Simulation summary

According to r2SCAN, the (010) face of orthorhombic ordered Hf$_{0.6}$Zr$_{0.4}$N (Immm) (film 6.8 angstroms in thickness) has a mean distance to the closest neighbouring atom of 2.203 Å, a height difference between the highest and lowest nuclei in the film of 4.775 Å and a minimum distance between any two atoms of 2.126 Å.

At the PBEsol level, the (010) surface of Cd2SSe (Pmc21) (7.3 Å film) shows a mean distance to the closest neighbouring atom of 2.538 Å, a height difference between the highest and lowest nuclei in the film of 5.420 Å and a minimum distance between any two atoms of 2.508 Å.

According to r2SCAN, the (110) face of tetragonal Mo$_{3}$Nb$_{2}$ (I4/mmm) (film 6.7 angstroms in thickness) has a mean distance to the closest neighbouring atom of 2.691 Å, a height difference between the highest and lowest nuclei in the film of 4.556 Å and a minimum distance between any two atoms of 2.643 Å.

According to PBEsol, the (10-10) surface of CoCuSn2 (P-3m1) (10.3 Å film) has a mean distance to the closest neighbouring atom of 2.519 Å, a height difference between the highest and lowest nuclei in the film of 8.876 Å and a minimum distance between any two atoms of 2.496 Å.

According to PBE, a (001) film of Mg2ZnO3 (about 9 Å thick ({110} on the underlying cubic axes), with Cu for the outermost Mg) has a mean distance to the closest neighbouring atom of 2.071 Å, a thickness t measured between outermost atomic centres of 7.393 Å and a distance from a substituted site to the nearest host atom in the film of 2.089 Å.

At the PBEsol level, the (0001) face of hcp Cu (P6$_{3}$/mmc) (film 6.2 angstroms in thickness) shows a mean distance to the closest neighbouring atom of 2.505 Å, a height difference between the highest and lowest nuclei in the film of 4.075 Å and a minimum distance between any two atoms of 2.505 Å.

According to PBE, the (001) face of MoPt2-type Pt$_{2}$V (film 8.4 angstroms in thickness) has a mean distance to the closest neighbouring atom of 2.687 Å, a height difference between the highest and lowest nuclei in the film of 6.846 Å and a minimum distance between any two atoms of 2.687 Å.

At the PBEsol level, a two-dimensional crystal of ordered ZrSnS$_{2}$Te$_{1.5}$Se$_{0.5}$ shows a mean distance to the closest neighbouring atom of 2.650 Å, a thickness t measured between outermost atomic centres of 3.787 Å, an a of 7.380 Å, a b-axis length of 13.62 Å, an avg. distance from Se to its 3 NNs of 2.685 Å and an avg. distance from Te to its 3 NNs of 2.919 Å.

According to PBEsol, a slab model of the (001) surface of MnP (thickness of about 9 Å, with substitution of the outermost P by As) has a mean distance to the closest neighbouring atom of 2.271 Å, a thickness t measured between outermost atomic centres of 8.660 Å and a distance from a substituted site to the nearest host atom in the film of 2.420 Å.

At the PBE level, the (001) face of rock-salt SbSc (Fm$\bar{3}$m) (film 14.7 angstroms in thickness) shows a mean distance to the closest neighbouring atom of 2.905 Å, a height difference between the highest and lowest nuclei in the film of 12.05 Å and a minimum distance between any two atoms of 2.845 Å.

At the PBEsol level, the (100) face of tetragonal KNi$_{2}$Se$_{2}$ (I4/mmm) (film 7.7 angstroms in thickness) shows a mean distance to the closest neighbouring atom of 2.495 Å, a height difference between the highest and lowest nuclei in the film of 6.263 Å and a minimum distance between any two atoms of 2.234 Å.

At the PBE+D3(BJ) level, a sheet of HfZrSe2Te2 (P2/m) (2 layers) shows a mean distance to the closest neighbouring atom of 2.742 Å, a thickness t measured between outermost atomic centres of 10.21 Å and a mean interlayer distance of 6.440 Å.